ZrIrCoAl (F-43m) | r²SCAN | ΔEf -0.82 eV atom⁻¹
triclinic AsF4O4P3 (P1) | DFT-LDA (remark: doubtful: it includes the strain energy of another functional's geometry) | ΔEf -1.94 eV atom⁻¹
Ga4Al2N3As3 (P-4m2) | HSE (remark: doubtful: it includes the strain energy of another functional's geometry) | ΔEf -0.34 eV atom⁻¹
trigonal LiScTe2 (P-3m1) | DFT-LDA | ΔEf -1.23 eV atom⁻¹